| Crystal | System | Theory | Remark | net Mo growth per cycle at 300 °C [atoms/nm²] |
|---|---|---|---|---|
| three-step thermal ALD of Mo on the Mo(110) surface with sequential Mo(CO)₆, O₃ and H₂ exposures | doses: 10 Pa for 2 s then 100 Pa for 10 s then 100 Pa for 10 s, with 5 s purges | a mean-field microkinetic model on r2SCAN+rVV10//rev-vdW-DF2 (worse than guessing on published processes) | this model missed its lab check; the model has no sink for the precursor's carbon, so any that stays limits growth; saturation is unsure, as dense layers rebuild the surface; unlimited, CVD-like growth from an endless supply of gas, with solid MoC favoured | 2300 |